[r2SCAN on r2SCAN+rVV10 geometries] OH-covered β-Ga2O3(010) (terminal hydroxyl density 5.8 nm⁻², bridging hydroxyl density 5.8 nm⁻²), surface Ga atom (bonded to 5 O, and to O of the adsorbate; 1.8 Å below the adsorbate-free surface's top heavy atom) beside the adsorbed product of the step O-GaMe2* + N2O → O-GaMe(OMe)* + N2 (earlier: GaMe3 binds at O-H and loses Me as CH4), coverage 0.73 per nm² (remark: the product may have lower forms): ground-state QTAIM charge of Ga = 2.00 e, QTAIM charge of Ga in the presence of the core hole, including the hole's charge = 2.41 e